First-principles data

Task: estimate the MACE-MPA-0+D3(BJ) (machine-learned potential) result for Ca3LaY3O9 in R3, no. 146.
Answer: C44 24.05 GPa, νH 0.329, longitudinal acoustic velocity (polycrystalline average) 5.963 km s⁻¹, polycrystalline transverse sound velocity 3.008 km s⁻¹ and θD^el 401.5 K

Task: estimate the PET-OMAD-S (machine-learned potential) result for PtAgCu in I4mm.
Answer: C44 75.73 GPa, νH 0.357, longitudinal acoustic velocity (polycrystalline average) 4.095 km s⁻¹, polycrystalline transverse sound velocity 1.932 km s⁻¹ and θD^el 266.8 K

Task: estimate the EAM (force field) result for Ti4PtAg in P4/mmm, no. 123 (remark: doubtful: it relaxed to a cell whose proportions differ from the given one's by over 8%).
Answer: C44 49.97 GPa, νH 0.373, longitudinal acoustic velocity (polycrystalline average) 4.335 km s⁻¹, polycrystalline transverse sound velocity 1.951 km s⁻¹ and θD^el 253.4 K

Q: What does PET-OMat-S (machine-learned potential) give for Sc6CuP2 in P-62m?
A: The C44 is 61.41 GPa, the νH is 0.299, the longitudinal acoustic velocity (polycrystalline average) is 5.938 km s⁻¹, the polycrystalline transverse sound velocity is 3.180 km s⁻¹ and the θD^el is 395.0 K.

Q: What does PET-OMAD-S (machine-learned potential) give for InB2N2P in I-4m2, no. 119?
A: The C44 is 115.1 GPa, the νH is 0.265, the theoretical Vickers hardness (Hv, empirical model) is 15.07 GPa, the longitudinal acoustic velocity (polycrystalline average) is 7.839 km s⁻¹, the polycrystalline transverse sound velocity is 4.433 km s⁻¹ and the θD^el is 667.2 K.

Task: estimate the PET-OMat-S (machine-learned potential) result for VMoN2 in P312.
Answer: C44 265.7 GPa, νH 0.225, longitudinal acoustic velocity (polycrystalline average) 9.059 km s⁻¹, polycrystalline transverse sound velocity 5.398 km s⁻¹ and θD^el 842.4 K

Task: estimate the SevenNet-l3i5 (machine-learned potential) result for Ta4WN5 in P-6m2, no. 187.
Answer: C44 133.3 GPa, νH 0.281, longitudinal acoustic velocity (polycrystalline average) 5.756 km s⁻¹, polycrystalline transverse sound velocity 3.174 km s⁻¹ and θD^el 476.4 K

Q: What does PET-OMat-S (machine-learned potential) give for Ti4TaIr3 in I4/mmm?
A: The C44 is 77.47 GPa, the νH is 0.336, the longitudinal acoustic velocity (polycrystalline average) is 4.824 km s⁻¹, the polycrystalline transverse sound velocity is 2.399 km s⁻¹ and the θD^el is 321.8 K.

Q: What does PET-OMat-S (machine-learned potential) give for Ni2RhAl in P4/mmm, no. 123?
A: The C44 is 113.1 GPa and the νH is 0.336.

Q: What does PBEsol give for KNa3TiS4 in P-43m, no. 215?
A: The C44 is 1.17 GPa and the νH is 0.388.

Q: What does PET-OMat-S (machine-learned potential) give for B4N2PAs in P3m1, no. 156?
A: The C44 is 141.5 GPa, the νH is 0.234, the theoretical Vickers hardness (Hv, empirical model) is 18.77 GPa, the longitudinal acoustic velocity (polycrystalline average) is 9.504 km s⁻¹, the polycrystalline transverse sound velocity is 5.598 km s⁻¹ and the θD^el is 879.2 K.

Q: What does PET-MAD-S 1.6 (machine-learned potential) give for SnSi5 in P3m1?
A: The C44 is 39.24 GPa, the νH is 0.255, the theoretical Vickers hardness (Hv, empirical model) is 6.703 GPa, the longitudinal acoustic velocity (polycrystalline average) is 6.486 km s⁻¹, the polycrystalline transverse sound velocity is 3.720 km s⁻¹ and the θD^el is 436.7 K.

Q: What does PET-OMat-S (machine-learned potential) give for ScNb2Ru3 in P4/mmm?
A: The C44 is 71.70 GPa, the νH is 0.320, the longitudinal acoustic velocity (polycrystalline average) is 5.662 km s⁻¹, the polycrystalline transverse sound velocity is 2.913 km s⁻¹ and the θD^el is 383.3 K.

Task: estimate the PBEsol result for RbLi2InCl6 in R-3, no. 148.
Answer: C44 5.33 GPa, νH 0.280, longitudinal acoustic velocity (polycrystalline average) 3.241 km s⁻¹, polycrystalline transverse sound velocity 1.792 km s⁻¹ and θD^el 197.4 K

Q: What does PET-OMat-S (machine-learned potential) give for ordered ZnSe0.2Te0.8 in I-4m2, no. 119?
A: The C44 is 29.13 GPa, the νH is 0.291, the longitudinal acoustic velocity (polycrystalline average) is 3.696 km s⁻¹, the polycrystalline transverse sound velocity is 2.008 km s⁻¹ and the θD^el is 218.8 K.

Task: estimate the PET-MAD-S 1.6 (machine-learned potential) result for Ag2CuVTe4 in P-42m, no. 111.
Answer: C44 11.26 GPa, νH 0.287, longitudinal acoustic velocity (polycrystalline average) 2.440 km s⁻¹, polycrystalline transverse sound velocity 1.333 km s⁻¹ and θD^el 141.3 K

Q: What does MACE-MPA-0 (machine-learned potential) give for LaZnSbN in R3m, no. 160?
A: The C44 is 22.94 GPa, the νH is 0.374, the longitudinal acoustic velocity (polycrystalline average) is 3.629 km s⁻¹, the polycrystalline transverse sound velocity is 1.630 km s⁻¹ and the θD^el is 191.5 K.

Q: What does PET-OMAD-S (machine-learned potential) give for Cd2HgZnTe4 in P-4m2?
A: The C44 is 21.72 GPa, the νH is 0.340, the longitudinal acoustic velocity (polycrystalline average) is 3.130 km s⁻¹, the polycrystalline transverse sound velocity is 1.541 km s⁻¹ and the θD^el is 161.1 K.

Q: What does PET-OMat-S (machine-learned potential) give for VAlC2 in P3m1?
A: The C44 is 84.34 GPa, the νH is 0.303, the longitudinal acoustic velocity (polycrystalline average) is 8.046 km s⁻¹, the polycrystalline transverse sound velocity is 4.280 km s⁻¹ and the θD^el is 640.8 K.

Task: estimate the PET-OMat-S (machine-learned potential) result for BaRu2C2 in I4/mmm, no. 139.
Answer: C44 15.65 GPa, νH 0.313, longitudinal acoustic velocity (polycrystalline average) 4.826 km s⁻¹, polycrystalline transverse sound velocity 2.516 km s⁻¹ and θD^el 326.6 K

Task: estimate the r2SCAN result for MgZrCuAg in F-43m.
Answer: C44 57.11 GPa, νH 0.324, longitudinal acoustic velocity (polycrystalline average) 4.840 km s⁻¹, polycrystalline transverse sound velocity 2.470 km s⁻¹ and θD^el 317.2 K

Q: What does PET-OMat-S (machine-learned potential) give for Sn5C3Ge2 in I-4m2, no. 119?
A: The C44 is 46.86 GPa, the νH is 0.298, the theoretical Vickers hardness (Hv, empirical model) is 5.330 GPa, the longitudinal acoustic velocity (polycrystalline average) is 4.493 km s⁻¹, the polycrystalline transverse sound velocity is 2.410 km s⁻¹ and the θD^el is 289.6 K.

Task: estimate the SevenNet-0 (machine-learned potential) result for SrLaAg2Si2 in P-3m1, no. 164.
Answer: C44 21.25 GPa, νH 0.334, longitudinal acoustic velocity (polycrystalline average) 3.710 km s⁻¹, polycrystalline transverse sound velocity 1.854 km s⁻¹ and θD^el 212.7 K

Q: What does PET-OMAD-S (machine-learned potential) give for Li2MgHgAs2 in P-4m2?
A: The C44 is 31.82 GPa, the νH is 0.258, the longitudinal acoustic velocity (polycrystalline average) is 4.088 km s⁻¹, the polycrystalline transverse sound velocity is 2.334 km s⁻¹ and the θD^el is 284.8 K.